First-principles data

Ni3Al4(001) (C2/m, No. 12), thickness t = 9.1 Å / DFT-LDA / electronic density of states near the Fermi level (within about 0.2 eV) 0.552 states/eV per atom
VAu4(110) (I4/m, No. 87), thickness t = 9.1 Å / GGA-PBEsol / electronic density of states near the Fermi level (within about 0.2 eV) 0.893 states/eV per atom / spin polarization near EF 53.90 % / max. atomic spin moment ms 1.934 Bohr magnetons
α-Zr (P63/mmc), (11-20) surface, 6.5 Å film / r²SCAN (remark: doubtful) / electronic density of states near the Fermi level (within about 0.2 eV) 1.012 states/eV per atom
La2CCl (R-3m), (11-20) surface, 5.7 Å film / GGA-PBEsol / electronic density of states near the Fermi level (within about 0.2 eV) 0.901 states/eV per atom
ordered W0.75Mo0.25(0001) (R-3m, No. 166), thickness t = 4.6 Å / GGA-PBEsol (remark: doubtful) / electronic density of states near the Fermi level (within about 0.2 eV) 0.657 states/eV per atom
PbHCl (P63/mmc, No. 194) / r²SCAN (remark: doubtful) / electronic density of states near the Fermi level (within about 0.2 eV) 0.074 states/eV per atom
Ta2W2CN3 (P3m1, No. 156) / GGA-PBEsol / electronic density of states near the Fermi level (within about 0.2 eV) 0.251 states/eV per atom
CdI2-type iron(II) bromide, two-dimensional (2D) nanosheet, 2 layers thick / rev-vdW-DF2 / electronic density of states near the Fermi level (within about 0.2 eV) 0.941 states/eV per atom / spin polarization near EF -100 % / max. atomic spin moment ms 3.452 Bohr magnetons
Cu3Al2, film with its surfaces parallel to the (001) planes, slab thickness ca. 8 Å, Miller indices {210} referred to the underlying cubic lattice / GGA-PBE / electronic density of states near the Fermi level (within about 0.2 eV) 0.340 states/eV per atom
ordered PdSi0.5Ge0.5(010) (Pmc21, No. 26), thickness t = 18.5 Å / GGA-PBEsol / electronic density of states near the Fermi level (within about 0.2 eV) 0.370 states/eV per atom
1T-CrTe2 (P-3m1) / GGA-PBE / electronic density of states near the Fermi level (within about 0.2 eV) 0.481 states/eV per atom / avg. Fermi velocity vF 5.496 10⁵ m/s / spin polarization near EF 43.43 % / max. atomic spin moment ms 3.150 Bohr magnetons
Cu3Ni, film with its surfaces parallel to the (111) planes, around 8 angstroms thick, outermost copper swapped out for silver / GGA-PBEsol (remark: doubtful) / electronic density of states near the Fermi level (within about 0.2 eV) 0.384 states/eV per atom
Si5C (Imm2, No. 44) / WC / electronic density of states near the Fermi level (within about 0.2 eV) 0.076 states/eV per atom
PdAu, film with its surfaces parallel to the (001) planes, roughly 12 Å in thickness, a {111} face of the cubic parent, outermost palladium substituted with platinum / WC / electronic density of states near the Fermi level (within about 0.2 eV) 0.861 states/eV per atom
TiNbO4 (Pnc2), (010) surface, 4.7 Å film / GGA-PBE / electronic density of states near the Fermi level (within about 0.2 eV) 0.540 states/eV per atom / max. atomic spin moment ms 0.000 Bohr magnetons
AuAgZn2 (Fm-3m) / r2SCAN+rVV10 / electronic density of states near the Fermi level (within about 0.2 eV) 0.224 states/eV per atom / avg. Fermi velocity vF 14.97 10⁵ m/s
Au3CuSn4(100) (C2/m, No. 12), thickness t = 16.5 Å / GGA-PBE / electronic density of states near the Fermi level (within about 0.2 eV) 0.464 states/eV per atom
ordered Hf0.5Ti0.5GeSi(110) (F222, No. 22), thickness t = 4.3 Å / r2SCAN+rVV10 / electronic density of states near the Fermi level (within about 0.2 eV) 0.455 states/eV per atom
ZrGa2-type TiAl2(010), thickness t = 18.2 Å / GGA-PBEsol / electronic density of states near the Fermi level (within about 0.2 eV) 0.470 states/eV per atom
ordered Si0.5Ge0.5C(110) (P4/mmm, No. 123), thickness t = 4.2 Å / GGA-PBE (remark: doubtful) / electronic density of states near the Fermi level (within about 0.2 eV) 0.527 states/eV per atom
In3NPAs (P3m1, No. 156) / GGA-PBEsol / electronic density of states near the Fermi level (within about 0.2 eV) 0.120 states/eV per atom
rock-salt scandium monosulfide(110) (Fm-3m, No. 225), thickness t = 3.6 Å / optB86b-vdW / electronic density of states near the Fermi level (within about 0.2 eV) 1.032 states/eV per atom
PtAu (P-6m2) / GGA-PBE (remark: doubtful) / electronic density of states near the Fermi level (within about 0.2 eV) 0.490 states/eV per atom
PtAl(110) (P4/mmm, No. 123), thickness t = 13.7 Å / DFT-LDA / electronic density of states near the Fermi level (within about 0.2 eV) 0.337 states/eV per atom
ordered W0.5Mo0.5(010) (Cmmm, No. 65), thickness t = 11.2 Å / GGA-PBEsol / electronic density of states near the Fermi level (within about 0.2 eV) 0.747 states/eV per atom
VTaC2 (P4/mmm), (110) surface, 6.5 Å film / r2SCAN+SOC / electronic density of states near the Fermi level (within about 0.2 eV) 0.616 states/eV per atom
Hg2AsI (R3m, No. 160) / PBE+D3(BJ) / electronic density of states near the Fermi level (within about 0.2 eV) 0.084 states/eV per atom
NiAl2 (P-3m1, No. 164) / GGA-PBEsol / electronic density of states near the Fermi level (within about 0.2 eV) 0.415 states/eV per atom
indium(100) (I4/mmm, No. 139), thickness t = 16.8 Å / DFT-LDA / electronic density of states near the Fermi level (within about 0.2 eV) 0.427 states/eV per atom
lithium, film with its surfaces parallel to the (110) planes, around 10 angstroms thick, outermost lithium swapped out for sodium / r²SCAN / electronic density of states near the Fermi level (within about 0.2 eV) 0.465 states/eV per atom
Ti2Te2P (R-3m, No. 166), two-dimensional (2D) nanosheet, 3 layers thick / rev-vdW-DF2 / electronic density of states near the Fermi level (within about 0.2 eV) 0.467 states/eV per atom
TiCrC2(11-20) (R-3m, No. 166), thickness t = 4.4 Å / GGA-PBEsol (remark: doubtful) / electronic density of states near the Fermi level (within about 0.2 eV) 0.593 states/eV per atom